Calculated properties

crystal	system	theory	remark	shortest interfacial F-Mo bond, adsorbate F to substrate Mo [Å]	length of the shortest F-H···O H-bond, measured from the adsorbate H atom to the acceptor [Å]	largest-magnitude change in F-H bond length on adsorption (signed) [Å]
HF on a (2×1)-O overlayer at threefold hollows on Mo(110), θ_O = 1/2 ML	associative (non-dissociative) adsorption at 0.89 nm⁻²	r2SCAN+rVV10	at best metastable, as a reacted form is lower in r2SCAN+rVV10	2.39	1.53	0.062